Relaxed structures from a DFT study of these cases, among others:
- the reaction HF(g) → HF(surface, split or whole) on hydroxylated α-Al2O3(1-102), with 4.1 terminal OH and 4.1 bridging OH per nm², after adsorbing 0.8 HF per nm²
- the removal of one surface atom as H2O(g) on hydroxylated α-Al2O3(1-102), with 4.1 terminal OH and 4.1 bridging OH per nm², after adsorbing 0.8 HF per nm²
- the reaction HF(g) → HF(surface, split or whole) on hydroxylated α-Al2O3(1-102), with 4.1 terminal OH and 4.1 bridging OH per nm², after adsorbing 1.6 HF per nm²
- the removal of one surface atom as H2O(g) on hydroxylated α-Al2O3(1-102), with 4.1 terminal OH and 4.1 bridging OH per nm², after adsorbing 1.6 HF per nm²
- the reaction HF(g) → HF(surface, split or whole) on hydroxylated α-Al2O3(1-102), with 4.1 terminal OH and 4.1 bridging OH per nm², after adsorbing 3.3 HF per nm²
- the removal of one surface atom as AlF3(g) on hydroxylated α-Al2O3(1-102), with 4.1 terminal OH and 4.1 bridging OH per nm², after adsorbing 3.3 HF per nm²
- the removal of one surface atom as H2O(g) on hydroxylated α-Al2O3(1-102), with 4.1 terminal OH and 4.1 bridging OH per nm², after adsorbing 3.3 HF per nm²
- the reaction HF(g) → HF(surface, split or whole) on hydroxylated α-Al2O3(1-102), with 4.1 terminal OH and 4.1 bridging OH per nm², after adsorbing 4.9 HF per nm²

They can include metastable forms and reference structures, such as a clean host or a free molecule. Learned potentials proposed many of the starting structures, and made any amorphous part.

The surface at one coverage (Al60F6H26O100), relaxed in r2SCAN+rVV10 with the first 65 atoms held:
192
Lattice="10.7983 0 0 0.6738 11.2722 0 0 0 33" pbc="T T F"
H 9.309 0.597 2
H 5.128 2.852 2.002
H 0.938 5.106 2
H 7.551 7.364 2.001
H 3.372 9.616 2.002
O 9.184 0.006 2.743
O 5 2.26 2.744
O 0.815 4.515 2.743
O 7.428 6.771 2.744
O 3.245 9.024 2.744
H 6.199 1.309 3.363
H 2.016 3.564 3.362
H 8.631 5.818 3.363
H 4.444 8.073 3.362
H 11.059 10.328 3.363
O 6.59 0.655 4.027
O 2.406 2.909 4.026
O 9.019 5.164 4.027
O 4.834 7.418 4.027
O 0.65 9.673 4.026
O 1.939 0.255 4.116
O 8.552 2.51 4.116
O 4.368 4.764 4.116
O 10.981 7.018 4.116
O 6.796 9.273 4.116
Al 8.48 0.653 4.254
Al 4.296 2.907 4.255
Al 10.91 5.162 4.255
Al 6.725 7.416 4.255
Al 2.541 9.671 4.255
Al 1.013 1.689 4.575
Al 7.627 3.944 4.575
Al 3.443 6.198 4.575
Al 10.056 8.452 4.575
Al 5.872 10.707 4.576
O 10.252 0.896 5.113
O 4.387 1.123 5.067
O 6.068 3.15 5.114
O 0.202 3.378 5.067
O 1.883 5.405 5.114
O 6.816 5.633 5.067
O 8.497 7.659 5.114
O 2.631 7.887 5.067
O 4.312 9.914 5.114
O 9.245 10.141 5.067
Al 2.867 0.288 5.807
Al 9.481 2.543 5.807
Al 5.297 4.797 5.807
Al 1.112 7.052 5.807
Al 7.726 9.306 5.807
Al 6.195 1.466 5.877
Al 2.01 3.721 5.877
Al 8.624 5.976 5.878
Al 4.439 8.23 5.877
Al 11.053 10.484 5.877
O 7.992 1.322 6.22
O 1.82 1.793 6.235
O 3.807 3.576 6.22
O 8.433 4.047 6.235
O 10.421 5.831 6.22
O 4.249 6.301 6.235
O 6.236 8.085 6.22
O 10.862 8.556 6.235
O 2.051 10.34 6.22
O 6.678 10.811 6.236
O 10.087 2.155 7.534
O 5.907 4.407 7.537
O 1.727 6.663 7.532
O 8.335 8.921 7.54
O 4.156 11.172 7.539
O 5.497 1.722 7.561
O 1.307 3.974 7.553
O 7.921 6.231 7.553
O 3.744 8.491 7.553
O 10.35 10.744 7.554
Al 8.59 0.928 7.904
Al 1.099 2.057 7.922
Al 4.404 3.181 7.908
Al 7.714 4.315 7.925
Al 11.018 5.434 7.906
Al 3.536 6.569 7.924
Al 6.837 7.691 7.901
Al 10.146 8.82 7.928
Al 2.653 9.943 7.9
Al 5.964 11.076 7.928
O 7.099 0.098 8.649
O 1.236 0.35 8.619
O 2.911 2.347 8.631
O 7.843 2.606 8.636
O 9.523 4.6 8.631
O 3.658 4.857 8.618
O 5.348 6.864 8.628
O 10.266 7.106 8.602
O 1.161 9.114 8.615
O 6.093 9.37 8.635
Al 3.032 0.642 9.332
Al 6.351 1.775 9.349
Al 9.645 2.901 9.331
Al 2.161 4.029 9.331
Al 5.465 5.152 9.326
Al 8.787 6.275 9.334
Al 1.285 7.398 9.309
Al 4.602 8.529 9.342
Al 7.903 9.654 9.338
Al 11.211 10.784 9.328
O 4.851 0.538 9.692
O 9.454 0.98 9.679
O 0.655 2.781 9.676
O 5.263 3.226 9.697
O 7.278 5.047 9.682
O 1.076 5.476 9.68
O 3.104 7.308 9.671
O 7.69 7.731 9.682
O 9.715 9.557 9.695
O 3.52 9.992 9.691
O 2.745 3.568 11.016
O 4.806 5.445 11.005
O 9.346 5.836 11.033
O 0.614 7.669 10.96
O 1.019 10.403 11.006
O 2.364 0.9 11.059
O 6.959 1.33 11.068
O 8.975 3.154 11.07
O 5.182 8.108 11.07
O 7.193 9.918 11.056
Al 5.438 0.105 11.373
Al 8.8 1.24 11.366
Al 1.255 2.367 11.359
Al 4.559 3.527 11.402
Al 7.883 4.653 11.378
Al 0.391 5.795 11.415
Al 3.687 6.88 11.362
Al 6.998 7.951 11.368
Al 10.382 9.104 11.4
Al 2.801 10.243 11.368
O 4.73 1.78 12.104
O 6.433 3.772 12.121
O 0.54 4.049 12.096
O 2.235 6.06 12.111
O 8.801 8.318 12.089
O 2.95 8.554 12.131
O 9.554 10.839 12.108
O 10.583 1.527 12.159
O 7.119 6.293 12.167
O 4.65 10.571 12.162
Al 3.245 0.946 12.846
Al 6.478 2.066 12.812
Al 2.378 4.359 12.8
Al 8.11 9.936 12.76
Al 9.887 3.203 12.851
Al 5.615 5.351 12.892
Al 9.01 6.626 12.88
Al 1.371 7.697 12.924
Al 4.668 8.863 12.899
Al 11.319 11.01 12.899
O 2.127 2.431 13.14
O 4.137 4.269 13.068
O 10.763 6.524 13.073
O 11.214 9.199 13.08
O 6.393 0.155 13.2
O 8.328 2.042 13.218
O 8.774 4.687 13.191
O 4.605 6.925 13.221
O 6.556 8.767 13.189
O 2.391 11.047 13.207
H 8.603 1.446 13.939
H 1.526 2.277 13.887
H 8.136 4.597 13.923
H 3.918 6.774 13.894
H 6.806 8.123 13.876
H 2.741 10.434 13.904
H 6.643 11.204 14.115
F 10.554 3.085 14.45
F 8.43 7.156 14.443
F 9.987 0.184 14.459
F 3.804 0.995 14.471
F 6.316 5.057 14.465
F 2.163 7.357 14.471
O 4.116 9.374 14.528
O 8.749 9.699 14.545
O 5.945 2.455 14.572
O 1.78 4.743 14.563
H 5.876 3.424 14.738
H 0.901 4.335 14.733
H 1.71 5.712 14.716
H 8.918 8.736 14.692
H 9.583 10.212 14.695
H 5.077 2.019 14.768
H 3.576 8.742 15.012
H 5.372 10.28 15.361
O 6.228 10.744 15.528
H 6.857 10.079 15.825

The surface at one coverage (Al60F8H28O100), relaxed in r2SCAN+rVV10 with the first 65 atoms held:
196
Lattice="10.7983 0 0 0.6738 11.2722 0 0 0 33" pbc="T T F"
H 9.309 0.597 2
H 5.128 2.852 2.002
H 0.938 5.106 2
H 7.551 7.364 2.001
H 3.372 9.616 2.002
O 9.184 0.006 2.743
O 5 2.26 2.744
O 0.815 4.515 2.743
O 7.428 6.771 2.744
O 3.245 9.024 2.744
H 6.199 1.309 3.363
H 2.016 3.564 3.362
H 8.631 5.818 3.363
H 4.444 8.073 3.362
H 11.059 10.328 3.363
O 6.59 0.655 4.027
O 2.406 2.909 4.026
O 9.019 5.164 4.027
O 4.834 7.418 4.027
O 0.65 9.673 4.026
O 1.939 0.255 4.116
O 8.552 2.51 4.116
O 4.368 4.764 4.116
O 10.981 7.018 4.116
O 6.796 9.273 4.116
Al 8.48 0.653 4.254
Al 4.296 2.907 4.255
Al 10.91 5.162 4.255
Al 6.725 7.416 4.255
Al 2.541 9.671 4.255
Al 1.013 1.689 4.575
Al 7.627 3.944 4.575
Al 3.443 6.198 4.575
Al 10.056 8.452 4.575
Al 5.872 10.707 4.576
O 10.252 0.896 5.113
O 4.387 1.123 5.067
O 6.068 3.15 5.114
O 0.202 3.378 5.067
O 1.883 5.405 5.114
O 6.816 5.633 5.067
O 8.497 7.659 5.114
O 2.631 7.887 5.067
O 4.312 9.914 5.114
O 9.245 10.141 5.067
Al 2.867 0.288 5.807
Al 9.481 2.543 5.807
Al 5.297 4.797 5.807
Al 1.112 7.052 5.807
Al 7.726 9.306 5.807
Al 6.195 1.466 5.877
Al 2.01 3.721 5.877
Al 8.624 5.976 5.878
Al 4.439 8.23 5.877
Al 11.053 10.484 5.877
O 7.992 1.322 6.22
O 1.82 1.793 6.235
O 3.807 3.576 6.22
O 8.433 4.047 6.235
O 10.421 5.831 6.22
O 4.249 6.301 6.235
O 6.236 8.085 6.22
O 10.862 8.556 6.235
O 2.051 10.34 6.22
O 6.678 10.811 6.236
O 10.094 2.153 7.54
O 5.914 4.41 7.535
O 1.717 6.66 7.546
O 8.342 8.917 7.537
O 4.147 11.165 7.534
O 5.49 1.724 7.553
O 1.31 3.981 7.556
O 7.934 6.236 7.557
O 3.733 8.482 7.556
O 10.356 10.743 7.557
Al 8.585 0.933 7.908
Al 1.104 2.062 7.932
Al 4.404 3.179 7.901
Al 7.725 4.314 7.924
Al 11.024 5.432 7.904
Al 3.528 6.559 7.923
Al 6.84 7.683 7.904
Al 10.153 8.823 7.924
Al 2.649 9.948 7.903
Al 5.953 11.081 7.923
O 7.09 0.099 8.621
O 1.229 0.348 8.636
O 2.912 2.333 8.595
O 7.842 2.604 8.613
O 9.538 4.61 8.636
O 3.661 4.857 8.61
O 5.342 6.854 8.632
O 10.284 7.115 8.646
O 1.159 9.113 8.65
O 6.088 9.365 8.616
Al 3.026 0.658 9.339
Al 6.343 1.784 9.332
Al 9.667 2.888 9.334
Al 2.18 4.004 9.334
Al 5.466 5.132 9.324
Al 4.595 8.532 9.314
Al 7.891 9.666 9.31
Al 11.206 10.805 9.337
Al 8.798 6.277 9.355
Al 1.273 7.393 9.352
O 4.834 0.541 9.683
O 9.435 0.965 9.7
O 0.669 2.797 9.697
O 5.262 3.234 9.69
O 7.292 5.056 9.676
O 1.106 5.48 9.724
O 3.087 7.304 9.694
O 7.706 7.741 9.696
O 9.709 9.563 9.673
O 3.513 9.989 9.679
O 6.906 1.332 11.024
O 8.963 3.163 10.99
O 2.764 3.539 10.958
O 4.788 5.404 11.029
O 5.173 8.101 11.01
O 7.24 9.95 11.006
O 2.353 0.887 11.071
O 9.425 5.832 11.072
O 0.608 7.689 11.081
O 0.997 10.347 11.066
Al 7.899 4.582 11.336
Al 10.289 9.15 11.337
Al 5.472 0.133 11.36
Al 8.709 1.275 11.408
Al 4.489 3.531 11.401
Al 0.497 5.609 11.448
Al 3.739 6.869 11.353
Al 6.983 8.046 11.385
Al 2.846 10.269 11.354
Al 1.322 2.501 11.458
O 10.615 1.538 12.128
O 6.41 3.84 12.122
O 7.183 6.319 12.068
O 8.878 8.306 12.131
O 4.657 10.563 12.141
O 9.562 10.791 12.142
O 4.71 1.828 12.151
O 0.431 3.988 12.221
O 2.257 6.127 12.211
O 2.972 8.624 12.151
Al 3.261 0.912 12.812
Al 5.733 5.485 12.825
Al 8.914 6.585 12.762
Al 1.484 7.745 12.752
Al 4.808 8.782 12.844
Al 11.316 11.139 12.789
Al 6.538 2.143 12.895
Al 9.781 3.075 12.92
Al 8.032 9.885 12.865
O 8.303 2.015 13.073
O 4.519 6.87 13.138
O 6.582 8.763 13.073
O 6.349 0.168 13.185
F 2.191 2.272 13.151
O 8.774 4.683 13.208
O 10.741 6.548 13.206
O 11.238 9.208 13.244
O 2.351 11.02 13.186
O 4.223 4.357 13.265
H 1.282 4.24 13.647
H 5.724 0.086 13.921
H 4.541 3.724 13.941
H 8.097 4.536 13.893
Al 3.138 5.801 13.927
H 10.569 9.057 13.932
H 2.522 10.41 13.916
H 10.94 6.013 13.991
F 5.893 2.56 14.44
O 1.72 4.681 14.431
F 6.458 5.4 14.422
F 2.149 7.338 14.375
F 3.825 0.637 14.466
F 10.371 2.826 14.545
F 8.771 9.697 14.465
O 10.175 0.295 14.581
O 8.409 7.01 14.554
O 4.297 9.319 14.588
H 10.218 1.294 14.717
H 7.541 6.568 14.744
H 8.297 7.969 14.713
H 9.271 0.008 14.791
H 4.496 10.262 14.779
H 2.048 3.954 15.036
H 4.702 8.717 15.309
H 3.452 2.198 15.538
F 3.826 5.702 15.521
O 3.056 2.98 15.952
H 4.895 6.834 15.963
H 3.789 3.563 16.18
O 5.384 7.663 16.193
H 5.261 7.776 17.139
